First-principles data

1. WV3Se8, neutral V vacancy (site 3 of 3) in a sheet, 36-atom cell: DFT-PBEsol vacuum work function 5.31 eV
2. AlFe2Ge (Pm-3m), Pb replacing Ge (Pb_Ge) (site 1 of 2), on 1 of 8 sublattice sites: DFT-r2SCAN (remark: doubtful: the cells may be in different spin or electronic states, so their differences needn't come from the stated change) mean density of states in a window of roughly ±0.4 eV centred on E_F 0.624 states/eV per atom
3. Cd6S5Se (Cm), neutral S interstitial, 24-atom cell: optB88-vdW calculated widest DOS gap near the Fermi level E_F 0.639 eV, calculated HOMO-LUMO energy gap ΔE_HL 0.639 eV
4. CaPd2Sn (P63/mmc), Pb replacing Sn (Pb_Sn), on 1 of 8 sublattice sites: rev-vdW-DF2 (remark: doubtful: it includes the strain energy of another functional's geometry) energy of substitution 0.60 eV